Computed values

[DD-RSH-CAM] YAG (YAG), Ga at the Y position (remark: the carriers may be the host's own; a charge may not be stable; a further charge may be stable): highest stable charge state = 2 e
[DD-RSH-CAM] Al2SbAs in P-4m2, Zr on Al's site, an ordered alloy (remark: a further charge may be stable; this method missed its lab check): highest stable charge state = 1 e, lowest thermodynamically stable charge state = 0.00 e
[r2SCAN with HSE06 band edges] luzonite Ga3AlAs4, Ca at the Ga position, ordered alloy (remark: this method missed its lab check): highest stable charge state = 0.00 e, lowest thermodynamically stable charge state = -1 e
[hybrid DFT (HSE06)] MgZnO2 in Pmc21, interstitial K, an ordered alloy (remark: a lower state may be missing; this method missed its lab check): highest stable charge state = 1 e, lowest thermodynamically stable charge state = 0.00 e
[DD-RSH-CAM] rhombohedral antimony telluride in R-3m, No. 166, Sr at the Sb position (remark: this method missed its lab check): highest stable charge state = 0.00 e, lowest thermodynamically stable charge state = -1 e
[DD-RSH-CAM] Mg3CdTe4 in P-43m, No. 215, Na at the Mg position, ordered alloy (remark: a lower state may be missing; a further charge may be stable; this method missed its lab check): highest stable charge state = 1 e, lowest thermodynamically stable charge state = -1 e
[DD-RSH-CAM] MgZnSe2 in P-4m2, No. 115, B at the Mg position, ordered alloy (remark: this method missed its lab check): highest stable charge state = 1 e, lowest thermodynamically stable charge state = -1 e
[DD-RSH-CAM] MgZn7Se8 in F-43m, No. 216, Cu at the Zn position, ordered alloy, Wyckoff position 4b, coordinated by 4 Se at an average distance of 2.47 Å (remark: a further charge may be stable; this method missed its lab check): highest stable charge state = 0.00 e, lowest thermodynamically stable charge state = -1 e
[hybrid DFT (HSE06)] cubic Sc2O3 in Ia-3, interstitial F (remark: a lower state may be missing; the guest may have taken a host atom's site; a further charge may be stable; this method missed its lab check): highest stable charge state = 2 e
[DD-RSH-CAM] zincblende indium antimonide, Rh at the In position (remark: a charge may not be stable; this method missed its lab check): highest stable charge state = 0.00 e, lowest thermodynamically stable charge state = -1 e
[DD-RSH-CAM] 2H-molybdenum ditelluride, Ir at the Mo position (remark: a charge may not be stable; a further charge may be stable): highest stable charge state = 1 e
[r2SCAN with HSE06 band edges] ScAl7N8 in Cm, No. 8, vanadium at the Sc position, ordered alloy (remark: this method missed its lab check): highest stable charge state = 2 e, lowest thermodynamically stable charge state = -1 e
[r2SCAN with HSE06 band edges] Al8SbAs7 in F-43m, No. 216, F at the Sb position, ordered alloy (remark: a further charge may be stable): highest stable charge state = 2 e, lowest thermodynamically stable charge state = 0.00 e
[DD-RSH-CAM] InAl3As4 in P-43m, Ge on As's site, an ordered alloy (remark: a charge may not be stable; this method missed its lab check): highest stable charge state = 1 e
[r2SCAN+rVV10 with HSE06 band edges] arsenic triselenide in C2/m, No. 12, vanadium at the As position, 4i Wyckoff site, 6 Se neighbours, mean distance 2.68 Å (remark: a further charge may be stable; this method missed its lab check): highest stable charge state = 1 e
[r2SCAN with HSE06 band edges] cubic BAs in F-43m, Pd on B's site: highest stable charge state = 1 e, lowest thermodynamically stable charge state = -1 e
[hybrid DFT (HSE06)] zirconium silicate in I41/amd, No. 141, Nb at the Zr position (remark: this method missed its lab check): highest stable charge state = 1 e
[hybrid DFT (HSE06)] rocksalt lead selenide, Ta at the Pb position (remark: a further charge may be stable; this method missed its lab check): highest stable charge state = 3 e, lowest thermodynamically stable charge state = 0.00 e
[r2SCAN+rVV10 with HSE06 band edges] galena (PbS) in Fm-3m, W on Pb's site (remark: a further charge may be stable; this method missed its lab check): highest stable charge state = 4 e, lowest thermodynamically stable charge state = 1 e
[hybrid DFT (HSE06)] rhombohedral Bi2Te3 in R-3m, interstitial Li (remark: a lower state may be missing; this method missed its lab check): highest stable charge state = 1 e, lowest thermodynamically stable charge state = 0.00 e
[DD-RSH-CAM] GaAl3P4 in P-43m, interstitial Ni, an ordered alloy (remark: a lower state may be missing; a further charge may be stable; this method missed its lab check): highest stable charge state = 2 e, lowest thermodynamically stable charge state = 0.00 e
[r2SCAN with HSE06 band edges] HfZrO4 in P21, Pt on Hf's site, an ordered alloy: highest stable charge state = 2 e, lowest thermodynamically stable charge state = -4 e
[r2SCAN with HSE06 band edges] tetragonal lead titanate, vanadium at the Pb position (remark: a further charge may be stable; this method missed its lab check): highest stable charge state = 3 e, lowest thermodynamically stable charge state = 0.00 e
[r2SCAN with HSE06 band edges] hafnium silicate in I41/amd, No. 141, Re at the Hf position: highest stable charge state = 3 e
[DD-RSH-CAM] B-niobium pentoxide in C2/c, No. 15, Co at the Nb position (remark: a further charge may be stable; the carriers may be the host's own; a charge may not be stable; this method missed its lab check): highest stable charge state = 6 e
[hybrid DFT (HSE06)] rhombohedral yttrium oxyfluoride in R-3m, No. 166, As at the O position (remark: the carriers may be the host's own; a charge may not be stable; not checked against measurements): highest stable charge state = 7 e
[hybrid DFT (HSE06)] antimonselite (antimony selenide), Zr at the Sb position, Wyckoff 4c, CN = 5 (Se), d_avg = 2.84 Å (remark: this method missed its lab check): highest stable charge state = 1 e, lowest thermodynamically stable charge state = -1 e
[r2SCAN with HSE06 band edges] YAl3N4 in Cm, No. 8, Re at the Y position, ordered alloy (remark: a charge may not be stable; the carriers may be the host's own): highest stable charge state = 4 e
[DD-RSH-CAM] alpha-tellurium dioxide in P41212, No. 92, vanadium at the Te position (remark: a further charge may be stable; this method missed its lab check): highest stable charge state = 1 e, lowest thermodynamically stable charge state = -3 e
[r2SCAN with HSE06 band edges] InAl7N8 in Cm, No. 8, interstitial K atom, ordered alloy (remark: a lower state may be missing; a further charge may be stable): highest stable charge state = 1 e, lowest thermodynamically stable charge state = 0.00 e
[hybrid DFT (HSE06)] sphalerite-type cadmium telluride, interstitial P atom (remark: a lower state may be missing; a charge may not be stable; a further charge may be stable; this method missed its lab check): highest stable charge state = 3 e
[r2SCAN with HSE06 band edges] alpha-aluminum fluoride, S at the F position (remark: the carriers may be the host's own; a charge may not be stable; this method missed its lab check): highest stable charge state = 5 e